DFT results

As2O7Sn [P21/c] by HSE06@PBE => theoretical minimum vertical band gap 3.969 eV
Sc3In2N5 [R-3m], -1.5% biaxial strain in the (0001) plane by MACE-MPA-0+D3(BJ) (machine-learned potential) => E_strain 7.933 meV per atom, ⟨σ∥⟩ (tension positive) -7.429 GPa
Mg2O6SiTi [R3] by RPBE => theoretical band-gap energy 3.56 eV
CdS [P3m1], +3% biaxial strain in the (0001) plane by LDA => direction-averaged hole mass mh (harmonic mean) 0.269 mₑ [lab value: unstrained CdS (wurtzite, P63mc): hole mass = 0.8 m_e]
SrTiO3 [P4mm] by PBEsol => formation enthalpy -3.26 eV per atom [lab value: SrTiO3 (Pm-3m): formation enthalpy = -1672.4 kJ/mol, or -3.4666 eV/atom (298 K)]
O4ScTa [Cmc21] by revPBE => theoretical band-gap energy 3.50 eV
Ge7Si [P3m1] by PBE => cell parameter a 4.040 Å, lattice constant c 13.26 Å, D_calc 4.753 g cm⁻³, mean nearest-neighbour distance 2.465 Å
C3GeSi3Sn [P3m1] by rev-vdW-DF2 => formation enthalpy -0.01 eV per atom